Simulation summary

According to r²SCAN, the (010) surface of Li2GdSiO3N [Cm] has a surface energy of 1.38 J/m2.
At the r²SCAN level, Hf3Ru4Si [P4/mmm] shows a formation energy of -0.80 eV/atom.
According to r²SCAN, MgZr8Al2Pb3SnN4 [Pmn21] has a computed band gap of 0.00 eV.
At the r²SCAN level, BeWN2 [P63mc] shows a density of 10.35 g/cm³, an energy above competing phases of -92 meV/atom and a cohesive energy of 6.25 eV/atom.
At the DD-RSH-CAM with spin-orbit coupling level, Mg2Sn3O8 [R-3m] shows a computed band gap of 5.44 eV.
At the RPBE level, the Co7Ge2Si16 (0001) surface [R-3m] (slab: large) shows an adsorption energy of H by RPBE of -0.30 eV, an adsorption energy of S by RPBE of -0.31 eV and an adsorption energy of H less that of S by RPBE of 0.01 eV.
According to HSE, SrLaSnSbO7 [Imma] has a computed band gap of 2.92 eV.
According to r2SCAN+U, inverse trirutile Cr2MoO6 has a bulk modulus of 226 GPa.
According to GGA-PBEsol, Na7O2(PO4) [Pna21] has a formation energy of -1.75 eV/atom.
At the r2SCAN+rVV10 level, Nb10S16F3 [P3m1] shows a net magnetic moment of 0.00 μB/atom.
At the r²SCAN level, Sr7H12F2 [P-6] shows a formation energy of -1.11 eV/atom.
According to r2SCAN+rVV10, LaBiOS2 [P21/m] has a net magnetic moment of 0.00 μB/atom.